DFT results

Within optB88-vdW on rev-vdW-DF2 geometries, an ordered monolayer of the thiol C8H18S (R-SH → RS* + H*, R = octyl, H* on a surface anion) on uncovered β-Ga₂O₃ (010) surface (1-molecule cell, 1.46 molecules/nm²) (remark: not checked against measurements; the uncoated surface has a lower, rebuilt form) is found to have a per-molecule reaction energy ΔE_r (from the uncoated surface and gaseous reactant, ΔE_r < 0 favorable) of -3.74 eV. Within DFT-HSE06, an added Zn atom (bonded to 4 O at 1.92 to 2.00 Å; 5.2 Å into the amorphous Al2O3 from the interface) at Zn on Al's site (charge -1; 5.2 Å into the amorphous Al2O3 from the interface) in a stack of amorphous Al2O3 on amorphous InGaZn4O7 (remark: one small model of the interface) is found to have a ground-state IAO charge of Zn of 1.56 e. A Si atom (bonded to 4 F, and to O of the surface) of intact adsorbed SiF4 on hydroxylated wurtzite ZnO(0001) (5.6 bridging OH/nm²) (surface concentration Γ = 0.92 nm⁻²) was studied in PBEsol ΔSCF on r2SCAN+rVV10 geometries (remark: not checked against measurements; the slab has an unscreened polarization field; a bond of the surface opens), where its Si 2p3/2 binding energy shift relative to Si bonded to 4 F in gas-phase SiF₄ equals -4.70 eV. Within r2SCAN+rVV10//rev-vdW-DF2, the reaction Sc(N(CH3)2)3* → Sc(CH3NCH2)(N(CH3)2)2* + H* on Al/Sc-terminated Al3Sc(111) precovered with 3.4 CH3CH(CH2)CH3 per nm² (periodic surface cell of 2.03 square nanometres) (remark: the same calculation in rev-vdW-DF2 missed its lab check on clean surfaces' barriers; it binds differently on the clean surface) is found to have a ΔE_TS relative to the clean surface (gas-phase reference for both) of 2.53 eV. Interstitial zinc (Znᵢ) in zinc-blende boron nitride (N_defect = 1E+20 cm-3, zero defect charge) was studied in PBEsol (partly with r2SCAN force constants) + T-matrix and Boltzmann transport (remark: the same calculation in r2SCAN missed its lab check; from a small supercell, whose images affect the defect strongly), where its 200 K lattice thermal conductivity equals 300 W m⁻¹ K⁻¹, its 400 K lattice thermal conductivity equals 204 W m⁻¹ K⁻¹ and its 600 K lattice thermal conductivity equals 186 W m⁻¹ K⁻¹. Cl substitution for Ru at the coincidence-lattice interface between RuAl(110) and O-terminated α-quartz SiO₂(0001) (1 solute per 1.26 nm², 10:6 surface unit cell match, twist angle 0°, SiO₂ strain 1.1% and -1%) was studied in DFT-r2SCAN (remark: not checked against measurements; an idealized interface, with no sites tried inside the SiO2; the partner has distorted; the host has moments that may be an artifact; the interface was relaxed in a higher electronic state; the conductor would break within itself first; the fracture surfaces are metastable; the bare oxygen-rich face may have a lower form), where its free surface segregation energy, bulk RuAl substitutional site → RuAl fracture surface (negative when surface-bound) equals -5.28 eV. Within rev-vdW-DF2, Al(C₂H₅)(CH₃) on the Al-terminated (110) surface of D0₂₃ ZrAl₃ (remark: this method missed its lab check; some starts fell apart, so it may be short-lived) is found to have a formation energy with Al(s), CH₄(g) and H₂(g) as reference states of 1.29 eV. B on Be's site next to a vacancy of Be in wurtzite BeO (P63mc) (charge -1, atom: B with 4 O at 1.42 to 1.55 Å, part of the defect) was studied in r2SCAN ΔSCF (remark: such values missed their lab check, which had only other elements), where its B 1s core-level binding energy shift relative to substitutional B on the Be site in charge state +1 equals -1.50 eV, its initial-state B 1s binding-energy shift with respect to the B_Be defect with charge +1 equals -1.53 eV and its final-state relaxation contribution to the B 1s BE shift (reference: B on the Be sublattice at charge +1) equals 0.03 eV. Within ωB97X-D3(BJ), the first-order saddle point on the gas-phase protolysis pathway from B(CH₃)₃ + HBr to BBr(CH₃)₂ + CH₄ (on the singlet surface) is found to have an imaginary frequency magnitude of 938 cm^-1, an internuclear distance R(B–H) of the additional bond between the two reactant fragments of 1.48 Å, an order of the additional boron-hydrogen bond between the two reacting species from Mayer analysis of 0.18 and a Σq_Hirshfeld (atoms of reactant 1) of 0.05 e. Se on Si's site with added H near the interface of SiO2 on Si(001) (3.7 Å into the Si from interface 1) was studied in DFT-HSE06 (remark: one site in one model; this method missed its lab check), where its isotropic 29Si hyperfine parameter at the most spin-polarized atom in charge state 0 equals -157.7 MHz. The densely packed, square-faceted A step on the (111) facet of Ni (nickel) (Fm3̄m) (obtained from the unreconstructed stepped (112) surface with single-layer steps and 5.7 Å terraces) was studied in r2SCAN+rVV10 on rescaled PBEsol geometries (remark: this method missed its lab check), where its step energy per repeat unit along the edge equals 475 meV and its formation energy per unit length of step edge equals 193.5 meV/Å. The reaction Ga(dmae)2* + F* + Hdmae(g) → Ga(dmae)3* + HF(g) (dmae = 2-dimethylaminoethoxide) at a top Ga atom (originally bonded to 5 F) on GaF₃(011̄2) at its fivefold site (in-plane supercell area: 2.01 nm2) was studied in ωB97M-V//r2SCAN+rVV10 (remark: not checked against measurements; a state may be metastable), where its reaction energy of ligand uptake equals -0.15 eV. An O atom (bonded to 3 Ga at 1.82 to 1.99 Å) in amorphous gallium zinc oxide with an atomic Ga:Zn ratio of 5:1 (quenched sample no. 4, free of defects) was studied in r2SCAN with semicore states (remark: such values missed their lab check; a learned potential made the glass), where its ¹⁷O NMR quadrupolar coupling parameter C_Q equals 4.90 MHz. interstitial O near the a-Al₂O₃/a-InGaZnO₄ interface (depth of 4.4 Å in amorphous InGaZnO₄ from interface 1, 2 O neighbor(s) in charge state +2, 2 Ga and 1 Zn neighbor(s) in charge state -2) was studied in DFT-HSE06 (remark: one site in one model; the glass itself may hold the carrier; includes a wider rearrangement of the stack; the defect moves or rebonds away from this site; not converged with the cell's size; this method missed its lab check; includes rebonding), where its configuration-coordinate difference ΔQ between the 0 and -2 charge states equals 10.2 amu^½ Å. a vacuum-separated Hf₀.₅Zr₀.₅O₂ (101) slab containing 5 cation planes and constructed from the tetragonal structure (space group P42/nmc) (Miller indices referred to a 3.6 × 3.6 × 5.2 Å cell, alternating Hf and Zr planes, 3 HCl adsorbed per 45 Å² cell on each surface) was studied in r2SCAN+rVV10 (remark: not checked against measurements; it may have no barrier to the lower form; only metastable), where its in-plane surface stress τ in the direction of the 7.16 Å cell vector (positive in tension) equals -1.92 N/m, its surface stress f_⊥ (perpendicular to the 7.16 Å cell edge, positive for tension) equals 0.44 N/m and its shear surface stress abs(f_12) (axis 1 along the 7.16 Å lattice vector) equals 0.12 N/m. Within HSE06 on r2SCAN+rVV10 geometries, non-polar orthorhombic (Pbcn) HfO2 with Ca on 6.25% of the cation sites and Nb on 12.5% of the cation sites (stress-free, one quasi-random Hf26Nb4Ca2O64 cell) (remark: not checked against measurements) is found to have an energy above the polar orthorhombic phase (Pca2_1) of -7.4 meV per formula unit.